DFT results

Crystal, Space group, Case, Method, Result
monoclinic Bi4Ge5O14(BO3)F, Pm, -, r2SCANh, formation energy -1.74 eV/atom
rhombohedral MgV2F12, R-3, -, r2SCAN+U+rVV10, shear modulus 18 GPa; Young's modulus 43 GPa
Pb2Sc5Zr2N6, P63/mmc, (0001) surface, r2SCAN+rVV10, surface energy 0.37 J/m2
tetragonal Pd4Pt2Au3Bi, P4mm, -, r2SCAN+rVV10, bulk modulus 178 GPa